When Sn-substituted 4H-SiC (P63mc, 2.78% of C atoms replaced, dopant density 1.3×10²¹ cm⁻³) (ordered array of neutral impurities on hexagonal (h) sites, 4 nearest-neighbor Si, pure host's r2SCAN lattice, local symmetry 3m, spin-orbit coupling neglected) is calculated with HSE06 on r2SCAN geometries (remark: not checked against measurements; another form is close in energy, and other methods may prefer it; the valence band edge is ill-defined), the theoretical mean energy of the lowest impurity band in the gap (above the valence band edge) is 0.21 eV, the theoretical bottom of the lowest impurity band in the gap (above the valence band edge) is 0.11 eV, the theoretical top of the lowest impurity band in the gap (above the valence band edge) is 0.47 eV, the filling of the lowest impurity band in the gap is 100 %, the share on Sn of the lowest impurity band in the gap is 37 % and the share on Sn's neighbors of the lowest impurity band in the gap is 23 %.

When the reaction Ru(CH2CHCH2)2(cod)* + O* → Ru(CH2CHCH2)2* + cyclo[CH(O)CH2CH2CHCHCH2CH2CH]* on Ru(0001) (cod: 1,5-cyclooctadiene) is calculated with harmonic transition-state theory on rev-vdW-DF2 (remark: this method missed its lab check on barriers; only an estimate, as no saddle converged), the log10 of the forward rate coefficient in s⁻¹ per surface site at 200 °C, for unit coverages of the reactants is -6.0, the log10 of the forward rate coefficient in s⁻¹ per surface site at 300 °C, for unit coverages of the reactants is -2.3, the log10 of the forward rate coefficient in s⁻¹ per surface site at 400 °C, for unit coverages of the reactants is 0.4 and the 300 °C reverse rate constant per site at unit coverages, log10(k/s⁻¹) is -17.3.

We ran rev-vdW-DF2//r2SCAN+rVV10 on the etch step (*N)2(*NH)Ti(NH2) + HF(g) + H2O(g) → (*N)2(*NH)TiF + H2O(g) + NH3(g) (HF replacing NH2, with H2O as the proton's relay; Ti in place of the reacting Si atom) on NH2/NH-terminated β-Si3N4(0001) (6.0 NH2/nm², 6.0 NH/nm²) (1.50 nm² surface cell) (remark: r2SCAN+rVV10 missed its lab check on barriers) and found that its reaction barrier measured from the adsorbed initial state is 0.04 eV, its transition-state energy relative to the separated reactants is -1.24 eV, its Ea,rev (from an intermediate) is 0.75 eV and its overall activation barrier including desorption (largest uphill energy difference from any state to a later one) is 0.73 eV.

We ran r²SCAN on Co at the coincidence interface of Mo(110) with Ta-terminated WC-type TaN(0001) (one solute atom per 1.05 nm², matched at 15:14 surface cells, rotated by 0.4°, TaN strained by 1.4% and -0.7%) (remark: not checked against measurements; an idealized interface, with no sites tried inside the TaN; the host has moments that may be an artifact) and found that its free-surface segregation energy of a substitutional solute in bulk molybdenum, segregated to the TaN fracture surface (negative if bound) is -0.73 eV.

When silicon-doped ZrO2, antipolar orthorhombic phase (Pbca), dopant concentration 18.8% of cation sites (cell and ions relaxed to zero stress, single Zr26Si6O64 SQS cell) is calculated with r2SCAN+rVV10 (remark: not checked against measurements), the theoretical band-gap energy (counting any defect levels) is 3.94 eV.

We ran r2SCAN+rVV10 on trimethylgallium adsorbed on amorphous Al2O3 with 7.2 OH/nm² (1.11 nm² supercell) (remark: includes a surface proton's move; one patch of a glass that a learned potential made; the slab has a lower form) and found that its minimum Ga(molecule)–O(surface) distance is 2.06 Å and its Bader charge of the adsorbate is -0.04 e.

We ran r2SCAN+rVV10 with HSE06 band edges on Ta at an interstitial site (Ta_{i}) in trigonal tellurium (space group P3_121, trigonal) (using elemental reference phases for the atomic chemical potentials) (remark: an unsure finite-size correction; a lower state may be missing; not checked against measurements) and found that its E_form (EF at midgap) is 1.35 eV and its q minimizing the formation energy E_f(q) at EF = Eg/2 above the VBM is 2 e.

When the band of the Zn-O stretch of OH bonded to Zn (mixed with the torsion of OH bonded to Zn; 4 modes per cell) on hydroxylated (10-10) facet of hexagonal wurtzite ZnO holding 3.0 H2O molecules per nm² alongside 3.0 terminal and 3.0 bridging OH groups per nm² (cell area 1.3 nm²) is calculated with rev-vdW-DF2 (remark: such values missed their lab check in r2SCAN+rVV10), the intensity-weighted band centre (harmonic) is 463 1/cm.

We ran r2SCAN+rVV10 on an unsupported (111) nanosheet comprising 4 cationic layers of orthorhombic Pca21-HfO2 (polar c axis, 1 O²⁻ moved from the negative face to the positive face per 1×2 surface supercell of 90 Å²) (remark: not checked against measurements) and found that its tensile (+) or compressive (−) surface stress along the cell's 7.11 Å axis is 4.23 N/m, its tension-positive surface stress at right angles to the cell's 7.11 Å side is 2.88 N/m and its abs. shear surface stress (along the 7.11 Å cell axis) is 0.09 N/m.

We ran LAK on an O vacancy in a stack of orthorhombic Hf0.5Zr0.5O2 between TiN(111) electrodes with 5.6 more O per nm² (1.5 Å from the electrode's outer plane at interface 1, at a site bonded to 2 Hf + 3 Ti, 6.3×10¹³ per cm²) (remark: one site in one model; the defect moves or rebonds away from this site; the oxide holds a little charge at the Fermi level; only its sign was checked against measurements) and found that its Δφbn (positive if EWF rises) is 0.12 eV.

When the gas-phase dissociation CFBrI2⁻ → CBrI2 + F⁻ is calculated with ωB97M-V//ωB97X-D3(BJ) (remark: not checked against measurements), the E_diss at 0 K is 2.78 eV.

When an O atom (neighbours Ga at 1.83 Å (which has 4 O), Ga at 1.85 Å (4 O), Zn at 1.98 Å (5 O); 3.2 Å from the defect) at an O vacancy holding one H (charge +1; as H on metal; the missing O was bonded to 2 In and 2 Zn; nearest metals Zn at 2.0 Å, Zn at 2.0 Å, In at 2.1 Å, Zn at 3.2 Å and Ga at 3.3 Å) in InGaZnO4 quenched into the amorphous state at 270 K ps⁻¹ is calculated with r²SCAN (remark: such values missed their lab check; a learned potential made the glass; includes a lasting rearrangement of the glass), the electric quadrupole coupling constant C_Q of the O-17 nucleus is 4.48 MHz and the η (EFG) is 0.67.

When a lone rhodium adatom at an A step on Rh(111) whose edge has titanium in every second site is calculated with RPBE (remark: the added element's arrangement is assumed), the energy at the lower step edge relative to the terrace is -1.188 eV.

We ran harmonic transition-state theory on optB88-vdW//rev-vdW-DF2 on the reaction Ni(iPr-amd)2* → Ni(CH3CH(CH3)NC(CH3)NC(CH3)CH3)(iPr-amd)* + H* on Al/Ni-terminated NiAl(110) (iPr-amd: N,N'-diisopropylacetamidinate) (remark: the same calculation in rev-vdW-DF2 missed its lab check on barriers) and found that its log10(k1/s⁻¹), forward step, T = 200 °C is 2.6, its log10(k1/s⁻¹), forward step, T = 300 °C is 4.5, its log10(k1/s⁻¹), forward step, T = 400 °C is 5.9, its 300 °C reverse rate constant per site at unit coverages, log10(k/s⁻¹) is -0.2 and its base-10 logarithm of the reactive sticking coefficient at 300 °C is 0.0.

We ran r²SCAN on an O atom (bonded to 2 In and 2 Zn; to 2 In and 1 Zn without the defect; 3.56 Å from the defect) at an O vacancy (charge 0; the missing O was bonded to 2 In and 1 Zn; nearest metals In at 1.7 Å, Zn at 1.8 Å, In at 1.9 Å, In at 3.3 Å and Zn at 3.3 Å) in amorphous In-Ga-Zn oxide (In:Ga:Zn = 3:1:1) (remark: such values missed their lab check; a learned potential made the glass; it may ionize in a larger cell; includes a lasting rearrangement of the glass) and found that its electric quadrupole coupling constant C_Q of the O-17 nucleus is 2.72 MHz and its η (EFG) is 0.76.

When the Lomer edge dislocation in AlAs (space group F-43m) (Burgers vector 1/2⟨110⟩, line along ⟨110⟩, glide plane (001), core structure: 5/7 ring, dipole array with cores 20 Å apart) is calculated with r²SCAN (remark: not checked against measurements; the crystal between the cell's cores is strongly sheared), the θ_min at the Al core is 98 degrees, the max. bond angle, Al dislocation core is 132 degrees, the minimum relative change in atomic Voronoi volume at the Al core, relative to bulk is -10.2 % and the most positive relative deviation of an atom's Voronoi cell volume from its bulk value at the Al core is 23.6 %.